Calculated properties

2H-LiNbS2, (11-20) surface, thickness t = 6.7 Å | DFT (PBEsol) | average nearest-neighbor distance ⟨d_NN⟩: 2.414 Å | slab thickness between the outermost nuclei: 5.220 Å | min. internuclear distance: 2.366 Å
Ti2HfCN2 in No. 164, (10-10) surface, thickness t = 10.7 Å | r2SCAN meta-GGA | average nearest-neighbor distance ⟨d_NN⟩: 2.066 Å | slab thickness between the outermost nuclei: 9.458 Å | min. internuclear distance: 1.971 Å
ordered Ge0.5Si0.5O2 in No. 65, (100) surface, thickness t = 12.1 Å | r2SCAN meta-GGA | average nearest-neighbor distance ⟨d_NN⟩: 1.766 Å | slab thickness between the outermost nuclei: 11.72 Å | min. internuclear distance: 1.681 Å
LiInO2 in I41/amd, (001) surface, 7.0 Å film | DFT (PBEsol) | average nearest-neighbor distance ⟨d_NN⟩: 2.171 Å | slab thickness between the outermost nuclei: 4.698 Å | min. internuclear distance: 2.170 Å
Ni2Cu3 in No. 139, (110) surface, thickness t = 7.0 Å | DFT (PBEsol) | average nearest-neighbor distance ⟨d_NN⟩: 2.429 Å | slab thickness between the outermost nuclei: 5.286 Å | min. internuclear distance: 2.407 Å
argutite (germanium dioxide), (100) surface, thickness t = 6.6 Å | DFT (PBEsol) | average nearest-neighbor distance ⟨d_NN⟩: 1.848 Å | slab thickness between the outermost nuclei: 6.359 Å | min. internuclear distance: 1.823 Å
O3-potassium chromium disulfide, (11-20) surface, thickness t = 3.6 Å | r2SCAN meta-GGA | average nearest-neighbor distance ⟨d_NN⟩: 2.519 Å | slab thickness between the outermost nuclei: 2.658 Å | min. internuclear distance: 2.294 Å
WSnS2Te2 in No. 44, (110) surface, thickness t = 10.7 Å | DFT (PBEsol) | average nearest-neighbor distance ⟨d_NN⟩: 2.513 Å | slab thickness between the outermost nuclei: 8.866 Å | min. internuclear distance: 2.253 Å
TiNiGe in No. 62, (100) surface, thickness t = 6.2 Å | DFT (PBEsol) | average nearest-neighbor distance ⟨d_NN⟩: 2.349 Å | slab thickness between the outermost nuclei: 5.314 Å | min. internuclear distance: 2.260 Å
Nb2Cr2CN in No. 99, (110) surface, thickness t = 4.3 Å | r2SCAN meta-GGA | average nearest-neighbor distance ⟨d_NN⟩: 2.055 Å | slab thickness between the outermost nuclei: 2.529 Å | min. internuclear distance: 1.996 Å
Co2NiSi6 in No. 139, (100) surface, thickness t = 7.5 Å | r2SCAN meta-GGA | average nearest-neighbor distance ⟨d_NN⟩: 2.293 Å | slab thickness between the outermost nuclei: 5.955 Å | min. internuclear distance: 2.247 Å
monoclinic Cr3Se4, (110) surface, thickness t = 3.5 Å | DFT (PBE) | average nearest-neighbor distance ⟨d_NN⟩: 2.442 Å | slab thickness between the outermost nuclei: 2.348 Å | min. internuclear distance: 2.424 Å
Ti5Te4 in No. 87, (001) surface, thickness t = 5.6 Å | DFT (PBE) | average nearest-neighbor distance ⟨d_NN⟩: 2.717 Å | slab thickness between the outermost nuclei: 4.153 Å | min. internuclear distance: 2.690 Å
CeSn3 in No. 221, (111) surface, thickness t = 5.4 Å | DFT (PBE) | average nearest-neighbor distance ⟨d_NN⟩: 3.187 Å | slab thickness between the outermost nuclei: 2.728 Å | min. internuclear distance: 3.151 Å
CuZnO2 in No. 156, (11-20) surface, thickness t = 8.0 Å | DFT (PBEsol) | average nearest-neighbor distance ⟨d_NN⟩: 1.892 Å | slab thickness between the outermost nuclei: 6.512 Å | min. internuclear distance: 1.821 Å
ordered W0.5Mo0.5, (100)-oriented film, about 8 Å thick, with rhenium in place of the outermost molybdenum | DFT (PBE) | average nearest-neighbor distance ⟨d_NN⟩: 2.650 Å | separation of the outermost nuclei along the surface normal: 6.046 Å | distance from a substituted site to the nearest host atom in the film: 2.618 Å
C54 TiSi2 in Fddd, (001) surface, 6.4 Å film | DFT (PBE) | average nearest-neighbor distance ⟨d_NN⟩: 2.546 Å | slab thickness between the outermost nuclei: 4.326 Å | min. internuclear distance: 2.525 Å
β-tungsten diphosphide, (010) surface, thickness t = 5.6 Å | DFT (PBE) | average nearest-neighbor distance ⟨d_NN⟩: 2.318 Å | slab thickness between the outermost nuclei: 4.616 Å | min. internuclear distance: 2.239 Å
RuFe2Ni in No. 123, (110) surface, thickness t = 8.4 Å | DFT (PBE) | average nearest-neighbor distance ⟨d_NN⟩: 2.463 Å | slab thickness between the outermost nuclei: 6.561 Å | min. internuclear distance: 2.436 Å
zinc-blende cadmium sulfide in No. 216, (110) surface, thickness t = 8.3 Å | DFT (PBEsol) | average nearest-neighbor distance ⟨d_NN⟩: 2.472 Å | slab thickness between the outermost nuclei: 6.555 Å | min. internuclear distance: 2.457 Å
ε-gallium selenide, nanosheet, 4 monolayers | PBE+D3(BJ) | average nearest-neighbor distance ⟨d_NN⟩: 2.468 Å | separation of the outermost nuclei along the surface normal: 28.64 Å | average interlayer distance d: 7.939 Å
Hf2ZrC3 in No. 164, (10-10) surface, thickness t = 5.7 Å | DFT (PBEsol) | average nearest-neighbor distance ⟨d_NN⟩: 2.132 Å | slab thickness between the outermost nuclei: 4.333 Å | min. internuclear distance: 2.122 Å
zinc-blende gallium nitride in No. 216, (110) surface, thickness t = 8.0 Å | r2SCAN meta-GGA | average nearest-neighbor distance ⟨d_NN⟩: 1.899 Å | slab thickness between the outermost nuclei: 6.407 Å | min. internuclear distance: 1.840 Å
GaAlS3 in No. 12, (100) surface, thickness t = 15.1 Å | DFT (PBE) | average nearest-neighbor distance ⟨d_NN⟩: 2.332 Å | slab thickness between the outermost nuclei: 13.04 Å | min. internuclear distance: 2.279 Å